Calculated properties

Si dangling bond (backed by three O) with B in place of the Si near the interface of SiO2 on Si(001) (model 2), a-SiO$_{2}$ side of interface 1, d = 2.6 Å by HISS (remark: one site in one model; not checked against measurements) → passivation reaction energy (negative if exothermic) exchanging atoms with α-rhombohedral B and Si (Fermi level at mid-gap of Si) -1.53 eV